Computed values

the reaction (CH3)3CNH2* → CH3C(CH2)(CH3)NH2* + H* on Rh(111) precovered with 1.9 (EtCp) per nm² (1.57 nm² cell) was studied in optB88-vdW//rev-vdW-DF2 (remark: the same calculation in rev-vdW-DF2 missed its lab check on clean surfaces' barriers), where its activation barrier relative to the adsorbed reactant equals 0.96 eV.
MoO2I2(ads) → MoOI2(ads) + O(ads) on Mo(321) at a Si precoverage of 5.4 nm⁻² (surface cell area 1.11 nm²) was studied in r2SCAN+rVV10//rev-vdW-DF2 (remark: the same calculation in rev-vdW-DF2 missed its lab check on clean surfaces' barriers; it may split as it lands), where its activation barrier relative to the adsorbed reactant equals 0.40 eV.
CCC(a) → C2(a) + C(a) on Ru(10-15) precovered with 14.8 × 10¹⁴ O atoms/cm² (surface cell area 1.35 nm²) was studied in r2SCAN+rVV10//rev-vdW-DF2 (remark: the same calculation in rev-vdW-DF2 missed its lab check on clean surfaces' barriers; the surface itself rearranges; the layer rearranges into a higher form than its reference, and a lower one may exist; the search may have missed a lower arrangement of the layer; only an estimate, as no saddle converged), where its activation barrier relative to the adsorbed reactant equals 0.54 eV, its reverse reaction barrier with respect to separately adsorbed products equals 1.28 eV and its transition-state energy relative to that on the clean surface, both referenced to the gas phase equals 3.46 eV.
Within RPBE//rev-vdW-DF2, the decomposition of surface-bound C2H2 to 2 surface-bound CH fragments on the Ir(100) facet is found to have an activation barrier relative to the adsorbed reactant of 1.28 eV and a transition-state energy referenced to the vapor-phase reactant of -1.67 eV.
the reaction SiH2Cl2* → SiH2Cl* + Cl* on Si-terminated CoSi2(111) precovered with 5.4 Co per nm² (1.12 nm² cell) was studied in optB88-vdW//rev-vdW-DF2 (remark: the same calculation in rev-vdW-DF2 missed its lab check on clean surfaces' barriers; an adsorbed state may be short-lived; it may split as it lands; the barrier may be far too high, as the path may not begin at the reactant's lowest pose; the program warned about an electronic state), where its activation barrier relative to the adsorbed reactant equals 1.70 eV.